First-principles data

Within r2SCAN-D4/SMD//B3LYP-D4, the aqueous cleavage of the Sn-N bond of SnF3-NHSn(OH)3 (a cluster model of the oxidised surface of a nitride of Sn) by HF with H3O⁺ (3 further explicit waters, etchant at 1 mol/L, its parts already together, a path on which the metal first binds the new group) (remark: this method missed its lab check; the change with temperature is unreliable; the metal has fewer neighbors than in many solids, so may react far more easily than its film; the metal may hold too few waters; ωB97M-V's barriers on metals are below measured ones; forms with a further bridge, which can be much lower, were left out) is found to have a per-bond log10 TST rate (rate in s⁻¹) for 1 M preassociated etchant at T = 80 °C of -0.4.
Within r2SCAN+rVV10//rev-vdW-DF2, the reaction HCOOH* → HCO* + OH* on Ru(0001) precovered with 0.6 cymene per nm² (1.59 nm² cell, cymene: p-cymene) (remark: the same calculation in rev-vdW-DF2 missed its lab check on clean surfaces' barriers) is found to have a forward barrier E$_{a}$,fwd, referenced to the adsorbed reactant of 0.25 eV.
Within HSE06 on r2SCAN geometries, a Zn atom (bonded to 4 O at 1.90 to 2.04 Å) in In-Zn-O in the amorphous phase (In:Zn at. ratio 1:2) (pristine structure from quench run 4) (remark: such values missed their lab check; a learned potential made the glass; the sign means little, as η is near 1) is found to have a ⁶⁷Zn NMR quadrupolar coupling parameter C_Q of -12.9 MHz.
Cl$_{2}$ adsorbed on fluorinated anatase TiO$_{2}$(101), with 5.2 terminal F and 5.2 bridging F per nm² (not dissociated, surface concentration 0.86E14 cm-2) was studied in rev-vdW-DF2//r2SCAN+rVV10 (remark: not checked against measurements), where its E$_{ad}$ (negative values indicate attraction to the surface) equals -0.19 eV.
Within r2SCAN meta-GGA, an additional O atom in a-TaC (averaged over cells, most stable site half occupied in equilibrium with ideal triplet O$_{2}$ gas) (remark: not checked against measurements; the glass itself settled at a site, which makes this unsure; a most stable site has a host atom moved to another place, and a lower one may have been missed; a site's energy may be too low, if the glass itself settled; a learned potential made the glass) is found to have a lg(p$_{gas}$/bar) at 25 °C of -126.6, a lg(p$_{gas}$/bar) at 100 °C of -99.3 and a lg(p$_{gas}$/bar) at 400 °C of -51.0.
An In atom (with a share of the trapped electrons; neighbours O at 2.22, 2.23, 2.27, 2.43 and 2.58 Å; nearest metal Ga at 2.88 Å; 1.66 Å from the defect) at an O vacancy (charge 0; the missing O was bonded to 1 In and 2 Ga; nearest metals In at 1.7 Å, Ga at 1.8 Å, Ga at 2.6 Å, Ga at 3.1 Å and In at 3.8 Å) in amorphous In-Ga-Zn oxide (In:Ga:Zn = 3:2:1) was studied in r2SCAN ΔSCF (remark: not checked against measurements; a learned potential made the glass), where its In 3d chemical shift in binding energy, referenced to the average of all In sites in the defect-free film equals 0.23 eV.
Within BEEF-vdW on rev-vdW-DF2 geometries, an ordered monolayer of the sulfonic acid C6H6O3S (R-SO3H → RSO3* + H*, R = phenyl, H* on a surface anion) on bare rutile SnO2(110) (remark: this kind of calculation missed its lab check; sensitive to the slab's thickness; at one density or more, not every molecule is bonded to the surface) is found to have a most favourable monolayer density in terms of energy per molecule (of 2.33, 3.11 and 4.66) of 2.33 molecules/nm².
Within HSE06 on r2SCAN+rVV10 geometries, Mg+Ge co-substituted AlN in the zinc blende structure (cation site fractions: Mg 16.7%, Ge 16.7%) (σ = 0, single SQS configuration, Al$_{32}$Mg$_{8}$Ge$_{8}$N$_{48}$) (remark: this method missed its lab check) is found to have a calculated VBM–CBM gap (counting any defect levels) of 3.9 eV.